DFT results

formula  symmetry  method  remark  result  expt.
NaNiMoF6  P-31c  r2SCAN+U  the magnetic order is undecided  net magnetization 0.56 μB/atom  -
Cu2GaAlSe4  I-4  r2SCAN+rVV10  -  net magnetization 0.00 μB/atom  -
CuCrO4  C2/c  r2SCAN+U  -  density ρ 3.43 g/cm^3  -
BeZrN2  P21/c  r²SCAN  -  E_f -1.46 eV atom⁻¹  -
alpha-PbO2-type MnF2  -  r2SCAN+U  -  bulk modulus 80 GPa  MnF2 (rutile, P42/mnm): bulk modulus 88.3 GPa (single crystal, 293 K, from measured elastic constants, ultrasonic light diffraction)
YF3  Pnma  PBE  -  density ρ 4.68 g/cm^3; decomposition energy ΔEd (compound minus competing phases) -913 meV/atom; atomisation energy per atom 6.03 eV atom⁻¹  density 5.069 g/cm³, cohesive energy 6.14 eV per atom (heats of formation)
CeGdNi4  F-43m  r²SCAN  -  bulk modulus 106 GPa  -
KCeAuS3  Cmcm  r2SCAN+rVV10  -  density ρ 5.33 g/cm^3; decomposition energy ΔEd (compound minus competing phases) 17 meV/atom; atomisation energy per atom 4.51 eV atom⁻¹  -
La2Cu2Al  P4/mbm  r²SCAN  -  net magnetization 0.00 μB/atom  -
KLuHgTe3  R3m  HSE06  -  calculated bandgap energy 1.43 eV  -
MnF  Pnma  PBE  -  E_f -1.30 eV atom⁻¹  -
Li2RuH8  P1  r2SCAN+rVV10  -  E_f -0.23 eV atom⁻¹  -
RbBeP  P63/mmc  r2SCAN+rVV10  -  net magnetization 0.00 μB/atom  -
Y2PtSn  Fm-3m  a learned potential, on a structure that the potential relaxed and DFT didn't  -  equilibrium volume V0 from ML force field relaxation only (no DFT relaxation) 23.36 Å^3/atom; MLIP formation energy (MLIP-relaxed structure, no DFT relaxation) -0.914 eV atom⁻¹; MLIP energy above competing phases (MLIP-relaxed structure, no DFT relaxation) 181 meV/atom  -
CsAuSe3  C2/c  HSE06  -  calculated bandgap energy 1.76 eV  -
Cs4FeSbCl12  P4/mmm  r2SCAN+U+rVV10  -  E_f -1.64 eV atom⁻¹  -